Simulation summary

We ran rev-vdW-DF2//r2SCAN+rVV10 on AlMe3 adsorbed on α-quartz SiO2(0001) with 9.7 geminal silanols per nm² (molecularly adsorbed at 0.70 per nm²) (remark: the same calculation in r2SCAN+rVV10 missed its lab check; counts from the monomer, though the vapour can be largely dimers) and found that its energy of adsorption, negative when adsorption is favorable is -0.83 eV.

We ran r²SCAN on the 98 O atoms in amorphous mixed oxide of indium, gallium and zinc in the atomic proportions 3:1:1 (non-defective cell, melt-quench realization 4) (remark: not checked against measurements; a learned potential made the glass) and found that its mean initial-state O 1s core-level shift (CLS) of the 18 sites with 2 In and 1 Ga nearest neighbours, relative to the mean binding energy of all O sites is -0.06 eV, its mean initial-state O 1s core-level shift (CLS) of the 4 sites with 2 In and 2 Ga nearest neighbours, relative to the mean binding energy of all O sites is 0.30 eV, its mean initial-state O 1s BE of the 3 atoms with a first shell of 2 In, 1 Ga and 1 Zn minus that of all O atoms is 0.24 eV, its mean initial-state O 1s core-level shift (CLS) of the 6 sites with 2 In and 1 Zn nearest neighbours, relative to the mean binding energy of all O sites is -0.45 eV, its mean initial-state O 1s core-level shift (CLS) of the 8 sites with 2 In and 2 Zn nearest neighbours, relative to the mean binding energy of all O sites is -0.04 eV and its average initial-state O 1s binding energy shift of the 9 atoms coordinated by 3 In, relative to the average over all O atoms is -0.32 eV.

When an extra Cd atom in fluorosilicate glass (SiOF) with 7% F (E_F at midgap) is calculated with PBEsol on r2SCAN geometries (remark: not checked against measurements; the glass is a bond-switching model; no lower charge was tried), the most stable charge state is 0.00 e.

When the etch step (*Si)SiCl3 + Cl2(g) → *SiCl + SiCl4(g) (Cl2 breaking the last Si-Si back bond; once the site has reacted with 2 HCl) on Si(100) 2×1 with both atoms of every dimer bearing one H (1.18 nm² surface cell) is calculated with RPBE//r2SCAN+rVV10 (remark: not checked against measurements; a ligand bridges two atoms, which the equation doesn't show; other bonds change too), the ΔE_r from isolated reactants to desorbed products is -1.61 eV.

When H trapped at a vacancy of N in cubic tungsten mononitride (WN) (Pm-3m) (hydrogen absorbed from gaseous H2 at a site bordered by 4 W, counting the cost of creating the vacancy by moving one N to its elemental phase) is calculated with r2SCAN+rVV10 on rescaled r2SCAN geometries (remark: not checked against measurements), the energy of solution ΔE_sol (ZPE not included) is 2.21 eV and the ZPE-corrected solution energy (ZPE from r2SCAN) is 2.24 eV.

We ran HSE on a nitrogen-on-oxygen substitution (N(O)) in hexagonal lanthanum oxide (most favourable atomic arrangement for each defect charge) (remark: not checked against measurements) and found that its lowest principal value of the force dipole tensor at defect charge q = -1, Fermi level at the top of the valence band (positive when it dilates the crystal) is 1.1 eV, its elastic dipole tensor, middle principal component, q = -1, E_F at VBM, positive if the defect expands the lattice is 4.5 eV and its largest principal value of the elastic dipole tensor in charge state -1 with the Fermi level at the VBM (positive for lattice expansion) is 4.5 eV.

When Si2H6 adsorbed on bare C54-TiSi2(001) (coverage 0.64 per nm², intact) is calculated with RPBE (remark: not checked against measurements; may include a relaxation of the slab itself; partly dissociated, with a bond stretched by over 18%; the thin slab distorts; the surface is metastable, as it has a lower form; at best metastable, as a reacted form is lower in r2SCAN+rVV10), the energy of adsorption, negative when adsorption is favorable is -0.63 eV.

We ran optB88-vdW//r2SCAN+rVV10 on the reaction SiH2(NEt2)2 → SiH(NEt2)2* + H* (SiH2(NEt2)2 = bis(diethylamino)silane) at a full inhibitor layer of butanethiol (bound by BuSH → C4H9* + S* + ½ H2; 2.7 per nm²) on W (110), bare (1.48 nm² supercell) (remark: not checked against measurements; the inhibitors move aside, over an unknown barrier; the top may be a constrained point on the way into the layer) and found that its ΔE‡ relative to the separated reactants is -0.06 eV and its increase in TS energy caused by the inhibitor, relative to the uninhibited surface, each at its best site is 3.24 eV.

When the reaction Mo(MeCp)(CO)2(NO) → Mo(MeCp)(CO)(NO)* + CO (Mo(MeCp)(CO)2(NO) = dicarbonyl(methylcyclopentadienyl)(nitrosyl)molybdenum) on β-Si3N4(0001) with 6.0 OH/nm² and 6.0 NH/nm² (1.50 nm² supercell) is calculated with r2SCAN+rVV10 (remark: not checked against measurements; the slab has a lower form), the reaction energy with the products still adsorbed, referenced to the separated reactants is 0.68 eV, the overall energy change of reaction from isolated reactants to isolated products is 0.79 eV and the desorption energy of the gaseous by-product is 0.11 eV.

When the aqueous cleavage of the Si-O bond of Si(CH3)3-OSiH3 (a cluster model of a low-k organosilicate) by F⁻ (3 further explicit waters, etchant at 1 mol/L, associative path) is calculated with DLPNO-CCSD(T)/CBS//B3LYP-D4 plus ωB97M-V/SMD solvation (remark: this method missed its lab check), the relative Gibbs energy of the pre-reactive complex (25 °C, separated reactants as zero) is 38.4 kJ mol⁻¹, the G(TS1) − G(separated reactants) for Si–F formation at 25 °C is 93.5 kJ mol⁻¹, the ΔG of the adduct intermediate with respect to the separate reactants at 25 °C is 80.4 kJ mol⁻¹, the ΔG‡(TS2) with respect to the separated reactants for Si–O bond scission at 25 °C is 87.9 kJ mol⁻¹ and the relative Gibbs energy of the post-reaction complex (25 °C, separated reactants as zero) is 55.2 kJ mol⁻¹.

When initially clean Ge(100)-p(2×2) with buckled dimers after adsorption of 9.4 H atoms per nm² (1.28 nm² surface cell) is calculated with r2SCAN+rVV10 (remark: a rebuilt layer, which a real surface needn't reach; from a provisional projection), the initial-state average ICOHP of the back bonds to Ge left unbroken, for surface Ge that gains 1 added H neighbours is -4.86 eV and the average back-bond ICOHP to Ge after surface modification (unbroken bonds, surface Ge with 1 added H) is -5.08 eV.

We ran HSE06 on r2SCAN geometries on an O atom (bonded to 4 Zn at 1.95 to 1.99 Å) in amorphous Ga-Zn-O with Ga:Zn = 1:2 (non-defective cell, melt-quench realization 2) (remark: such values missed their lab check; a learned potential made the glass) and found that its oxygen-17 quadrupolar coupling C_Q is 1.70 MHz.